Computed values

formula; symmetry; method; density of states within about 0.4 eV of the Fermi energy [states/eV per atom]
TaWS3Te; P1; MS2; 0.434